First-principles data

Task: estimate the transition-state theory on PBEsol with r2SCAN+rVV10's prefactor result for a lone Ru adatom on the Ag-alloyed Cu(111) surface, with Ag in 25% of top-layer sites (remark: not checked against measurements; the added element's arrangement is assumed).
Answer: hopping rate per path in the easiest direction at 25 °C 560 s⁻¹, hopping rate per path in the easiest direction at 100 °C 50000 s⁻¹, hopping rate per path in the easiest direction at 250 °C 8.3e+06 s⁻¹ and hopping rate per path in the easiest direction at 400 °C 1.4e+08 s⁻¹